Simulation summary

## theta-Al2O3 in C2/m, vacancy of Al next to interstitial H, in its lowest form at each charge
DD-r2SCAN results
remark: not checked against measurements
(0/1-) charge transition level above the VBM: 2.03 eV
pressure dependence of the (0/-1) level above EV, d(ET − EV)/dP: -13 meV/GPa
pressure coefficient of the depth of the (0/-1) charge transition level below the conduction band edge: 58 meV/GPa

## the gas-phase dissociation HfF4(py) → HfF4 + pyridine, py: pyridine
B2GP-PLYP-D3(BJ)//ωB97X-D3(BJ) results
remark: not checked against measurements
bond dissociation energy at 0 K: 1.21 eV

## gas-phase dissociation PhOMe → C7H7O (SMILES [CH2]Oc1ccccc1) + H, parent molecule: anisole
PBE0-D3(BJ)//ωB97X-D3(BJ) results
remark: not checked against measurements
bond dissociation energy at 0 K: 3.98 eV

## one Al atom on free-standing pristine monolayer 1H-WSe2, at 2% biaxial tension
RPBE on r2SCAN+rVV10 geometries results
remark: the same calculation in r2SCAN+rVV10 missed its lab check; the saddle is unconfirmed
energy at the penetration transition state, referenced to the free atom: 1.13 eV

## amorphous phase of In-Ga-Zn-O with 1:1:4 cation stoichiometry, O atom (bonded to 1 In, 1 Ga and 2 Zn; 3.65 Å from the defect) at an O vacancy (charge +2; the missing O was bonded to 1 In and 3 Zn; nearest metals Zn at 2.4 Å, Zn at 2.4 Å, Zn at 2.4 Å, In at 2.6 Å and Zn at 3.1 Å)
r2SCAN meta-GGA results
remark: not checked against measurements; a learned potential made the glass; includes a lasting rearrangement of the glass; without the cell's charged background, about 0.2 eV higher per unit of positive charge; with the core hole its sign may differ
initial-state contribution to the O 1s binding energy shift from the average over O atoms in the defect-free film: -0.22 eV
O 1s BE shift (initial state only, same atom, defective minus pristine): 0.06 eV

## the reaction N(CH3)2* + HCOOH* → HN(CH3)2* + HCOO* on Mo(110)
optB88-vdW//rev-vdW-DF2 results
remark: the same calculation in rev-vdW-DF2 missed its lab check
reaction barrier referenced to the separately adsorbed reactants: 0.75 eV

## methylated a-SiO2 representing SiOCH, with surface densities of 2.8 nm⁻² for Si-CH3 and 1.4 nm⁻² for OH, reaction O-H* + Ru(EtCp)(dmpd) → O-Ru(EtCp)* + Hdmpd (Ru(EtCp)(dmpd) = (2,4-dimethylpentadienyl)(ethylcyclopentadienyl)ruthenium), 1.45 nm² cell
HSE06-D3(BJ)//r2SCAN+rVV10 results
remark: not checked against measurements; one patch of a glass that a learned potential made; the slab may have a lower form
reaction energy to the adsorbed products, relative to the separated reactants: -0.56 eV
reaction energy including product desorption, relative to the separated reactants: 1.10 eV
desorption energy of the gaseous by-product: 1.66 eV

## V_O+H complex in a-InZnO with In:Zn = 2:1, charge +1, with H bonded to In at 1.88 Å, In at 1.95 Å, and 2.62 Å from the nearest O
r2SCAN meta-GGA results
remark: a learned potential made the glass; this method's wavenumbers just missed their lab check
highest hydrogen mode frequency, harmonic: 1407 1/cm
Bader atomic charge of H: -0.45 e

## the gas-phase dissociative electron attachment e⁻ + PHCl → PH + Cl⁻
r2SCAN-D4//ωB97X-D3(BJ) results
remark: not checked against measurements
thermodynamic threshold (T = 0 K): -0.19 eV

## complexed product pair [MoH(O)F3···SiF(OSiH3)3] from the reaction of MoOF4 with SiH(OSiH3)3 in the gas phase, singlet; second reactant: a molecular model of a hydride; surface modeled: silica
ωB97X-D3(BJ) results
r_Mo–F (bond cleaved in the reaction): 2.53 Å
MBO(Mo–F) for the bond broken during the reaction: 0.14
r_Si–H (bond cleaved in the reaction): 3.57 Å
MBO(Si–H) for the bond broken during the reaction: 0.00
d(Mo–H) for the bond formed by the reaction: 1.69 Å
Mayer bond index of the Mo-H bond that the reaction creates: 0.92

## N(CH3)2* dissociation to CH3NCH2* + H* at the (110) surface of tungsten
optB88-vdW//rev-vdW-DF2 results
remark: not checked against measurements
energy of reaction with all species adsorbed separately: -0.80 eV

## substitutional Sn on one Si site 4.5 Å below the Si-terminated CoSi2(111) surface
BEEF-vdW on rescaled rev-vdW-DF2 geometries results
remark: the same calculation in rev-vdW-DF2 missed its lab check on pure metals; the thin clean slab is slightly more stable with its upper planes slid
substitution energy E_sub (Sn from solid α-Sn, Si to solid Si): 1.80 eV
segregation energy E_seg with respect to the same type of site at a depth of 6.1 Å (negative if this site is favoured): 0.00 eV

## a vacancy of As beside a vacancy of As in free-standing monolayer arsenene (buckled honeycomb)
r2SCAN+rVV10 with spin–orbit coupling results
remark: such values missed their lab check
(1-/2-) charge transition level above the VBM: 2.54 eV
(1-/2-) charge transition level below the CBM: -0.75 eV
vacuum-referenced (-1/-2) charge transition level: -3.00 eV

## the gas-phase dissociative ionization e⁻ + Si2Cl6 → SiCl3⁺ + SiCl3 + 2 e⁻
PBE0-D3(BJ)//ωB97X-D3(BJ) results
remark: not checked against measurements
thermodynamic threshold (T = 0 K): 11.13 eV

## elementary step AlH3I* + * → AlH3* + I* on Al3Ti(110) with Al termination
r2SCAN+rVV10//rev-vdW-DF2 results
remark: the same calculation in rev-vdW-DF2 missed its lab check
barrier height from the adsorbed reactant to the transition state: 0.31 eV

## gaseous NbS, name: niobium monosulfide
B2GP-PLYP-D3(BJ)//ωB97X-D3(BJ) results
remark: not checked against measurements; spin-contaminated
vertical ionization potential: 7.25 eV
adiabatic IE: 7.23 eV